Task: estimate the the study of doping limits (r²SCAN, against HSE06's band edges) result for AgAsO4Sr (Cmcm, #63).
Answer: n-type doping limit below the conduction band minimum 1.33 eV

Task: estimate the the study of doping limits (r²SCAN, against HSE06's band edges) result for Ga4LaO12Pr3 (Pm, #6).
Answer: n-type doping limit below the conduction band minimum 1.07 eV and p-type doping limit relative to the valence band maximum 1.14 eV

Task: estimate the the study of doping limits (r²SCAN, against HSE06's band edges) result for Ag2Ga3Mg2NaS8 (P-4, #81).
Answer: n-type doping limit below the conduction band minimum 0.98 eV, p-type doping limit relative to the valence band maximum 1.07 eV and lower of the n-type and p-type doping limits 0.98 eV

Q: What does the study of doping limits (r²SCAN+rVV10, against HSE06's band edges) give for Ag2SeSiTe2 (Cmc21, #36)?
A: The n-type doping limit below the conduction band minimum is 0.73 eV, the p-type doping limit relative to the valence band maximum is -0.08 eV and the max(n-type doping limit below CBM, p-type doping limit above VBM) is 0.73 eV.

Q: What does the study of doping limits (r²SCAN+rVV10, against HSE06's band edges) give for Li2MgSnSe4 (Pc)?
A: The n-type doping limit below the conduction band minimum is 0.86 eV, the p-type doping limit relative to the valence band maximum is 0.88 eV and the lower of the n-type and p-type doping limits is 0.86 eV.

Q: What does the study of doping limits (r²SCAN+rVV10, against HSE06's band edges) give for SSe5W3 (Cmc21, #36)?
A: The n-type doping limit below the conduction band minimum is -1.02 eV.

Task: estimate the the study of doping limits (r²SCAN, against HSE06's band edges) result for SrCaO2 (P4/mmm).
Answer: n-type doping limit below the conduction band minimum 0.35 eV and p-type doping limit relative to the valence band maximum 0.15 eV